We ran r2SCAN on rhombohedral lithium metaniobate (10-11) (R3c, #161) (LiNbO3-structured slab, 16.9 Å thick, cut with steps, 5.50 by 9.11 Å periodic cell, inter-axis angle 94°) (remark: may depend on the slab's thickness; the slab may have begun to change phase, so it may depend on the thickness; may be a surface state) and found that its depth of the highest filled level below the vacuum level (the lower of its 2 distinct values) is 6.74 eV and its depth of the highest filled level below the vacuum level (the higher of its 2 distinct values) is 7.72 eV.